DFT results

compound; symmetry; method; remark; result
tetragonal AgMn₂SnSe₄; I4̄2m, No. 121; r2SCAN+rVV10; -; saturation magnetization 0.49 T
monoclinic Ba₂Mn₂PO₃F₇; P2₁/c, No. 14; HSE06; -; max. abs. magnetic moment per Mn atom (within atomic spheres) 4.21 μ_B
hexagonal Sc₃Hf₃FeAs₂; P6̄2m, No. 189; r2SCAN; -; "saturation magnetization 0.21 T; spin polarization P at the Fermi energy 18 %"
tetragonal BaRhPtGe₂; I4̄m2, No. 119; r2SCAN; -; D(EF) 0.43 per eV per atom
C4H6N4; C2/c; r2SCAN+rVV10; -; "single-crystal elastic constant C44 3.9 GPa; single-crystal elastic constant C55 3.3 GPa; single-crystal elastic constant C66 6.3 GPa; single-crystal elastic constant C15 1.4 GPa; single-crystal elastic constant C25 1.0 GPa; single-crystal elastic constant C35 7.1 GPa"
monoclinic Tl₂PaCl₆; P2₁/c, No. 14; r2SCAN+rVV10; -; "shortest Pa–Cl bond length 2.64 Å; shortest Tl–Cl bond length 3.21 Å"
cubic Pt₇Cu; Fm3̄m, No. 225; r2SCAN; metallic, and in good metals electrons carry most of the heat; "Wiedemann–Franz estimate of κe at T = 300 K 76 W/m·K; ratio of bulk to shear moduli (K/G) 3.42; speed of longitudinal sound waves 4.26 km/s; speed of sound (transverse waves) 1.96 km/s; average elastic wave velocity vm 2.20 km/s; TD 267 K; minimal lattice thermal conductivity (k_min) 0.75 W/m·K"
Ti4ZnC2As; P-6m2; r2SCAN; -; average interband ε₂ between 800 and 2500 nm 36
Ti2Pt9Cu; P4/mmm; r2SCAN; -; "CIE L* 84; CIELAB red-green coordinate a* -1; b* coordinate in CIELAB colour space -1; C*ab 1"
BaAgZn; P63/mmc; r2SCAN; metallic, and in good metals electrons carry most of the heat; "ratio of bulk to shear moduli (K/G) 4.02; speed of longitudinal sound waves 2.77 km/s; speed of sound (transverse waves) 1.20 km/s; average elastic wave velocity vm 1.35 km/s; TD 131 K; minimal lattice thermal conductivity (k_min) 0.31 W/m·K"
trigonal Zr₂NiCu₃Al₂; P3m1, No. 156; r2SCAN; -; "free-carrier plasma frequency 2.97 eV; root-mean-square Fermi velocity 3.84 ×10⁵ m/s; bulk resistivity × electron mean free path 23.0 ×10⁻¹⁶ Ω m²; minimum plasma frequency 1.78 eV; largest intraband plasma frequency 3.42 eV; ρλ product along the best axis 18.1 ×10⁻¹⁶ Ω m²"
ZnMnZrS4; Imma; r2SCAN; -; net magnetization 0.00 μ_B/atom